Computed values

| Crystal | Space group | System | Method | Remark | Average DOS within approximately ±0.4 eV of the Fermi level [states/eV per atom] |
|---|---|---|---|---|---|
| 6H-BaRuO3 | P63/mmc | N substituting for O (site 1 of 2), 1 in 18 | DFT-PBEsol | - | 0.619 |
| SnGeSe3 | P-31m | Bi substituting for Sn, 1 in 6 | MS-B86bl | doubtful: the cells may differ in a second way, such as a distortion that only some of them made, so their differences needn't come from the stated change | 0.274 |
| HfTiCu2Ge4 | P4mm | neutral Ti vacancy, 32-atom cell | r2SCAN+SOC | - | 0.393 |
| tetragonal MgPt2Al | I4/mmm, No. 139 | neutral Pt-site vacancy (VPt), 32-site supercell | DFT-HSE06 | - | 0.238 |